Calculated properties

| Formula | Space group | System | Theory | Remark | Result |
|---|---|---|---|---|---|
| KZnSb | Pnma | - | HSE06+D3 | - | net moment 0.00 μB per atom |
| Lu-In compound LuIn2 | Cmmm | - | r2SCAN | - | volume 24.1 Å³ per atom |
| WC-type molybdenum monophosphide | - | - | anisotropic Eliashberg theory in PBEsol | - | superconducting temperature by anisotropic Eliashberg theory 0.0 K |
| Ba3ZnNb2O9 | P-3m1 | - | r2SCAN, averaged at 300 K | - | mean hole mass 1.75 mₑ |
| ScMgRh4Pb2 | R-3m | - | r2SCAN | - | largest atomic moment 0.24 μB; magnetisation 0.08 T; size of the spin polarisation at Fermi level 48 %; lead of parallel spins over the best other order 5.5 meV per magnetic atom |
| sodium borofluoride | I-42m | - | DD-r2SCANH | - | excess of the least direct gap over the band gap by DD-r2SCANH 0.57 eV |
| CaCu5-type LaCu5 | - | - | r2SCAN+rVV10 | - | net moment 0.00 μB per atom |
| Bi2IBr | C2/m | - | HSE06 with spin-orbit coupling | - | band gap by HSE06 with spin-orbit coupling 0.04 eV; inversion energy by HSE06 (negative if inverted) -0.23 eV; topological band gap by HSE06 0.04 eV |
| lithium copper silicide (Li2Cu3Si) | R-3m | - | isotropic Eliashberg theory in PBEsol | - | superconducting temperature by isotropic Eliashberg theory 0.5 K |
| Pb5Te3I4 | P-1 | - | HSE06 | - | calculated least direct gap 1.66 eV |
| ScHCl | R-3m | - | r2SCAN | - | density 2.82 g/cm³; energy above competing phases -73 meV/atom; cohesive energy 4.12 eV/atom; states at Fermi level 0.19 per eV per atom |
| Ag4TeS7 | R3 | wavelength: 633, thickness: 200 | PBEsol, for the best-conducting or the mean polarisation | - | energy of the lowest plasmon for the best-conducting or the mean polarisation 1.68 eV |
| thallium lead bismuth oxide (Tl2PbBi2O6) | P-3 | - | r2SCAN+rVV10 | - | net moment 0.00 μB per atom |
| Ti-Ru compound Ti2Ru | I4/mmm | - | PBEsol with the coupling to phonons | - | Sommerfeld coefficient γ 9.52 mJ/(mol K²) |
| Rb3BN2 | C2/c | gap: HSE06, wavelength: 589, thickness: 500 | r2SCAN with independent particles and HSE06's gap, where absorption reaches 1 per μm | by direct transitions alone, 0.96 eV above the indirect gap | photon energy at which absorption reaches 1 per μm 3.44 eV |
| lutetium niobium nitride (LuNbN2) | P6_3/mmc | - | r2SCAN | - | ratio of the best direction's lattice thermal conductivity to the worst's at 300 K by the Boltzmann equation in r2SCAN 2.61; lattice thermal conductivity in its worst direction at 300 K by the Boltzmann equation in r2SCAN 32.19 W/(m K); mean width of the phonons, as a share of their frequency, at 300 K by the Boltzmann equation in r2SCAN 0.4 %; lattice thermal conductivity in its best direction at 300 K by the Boltzmann equation in r2SCAN 84.03 W/(m K); free path beyond which half of the heat is carried at 300 K by the Boltzmann equation in r2SCAN 135.8 nm; mean lattice thermal conductivity with one isotope of each element at 300 K by the Boltzmann equation in r2SCAN 66.98 W/(m K) |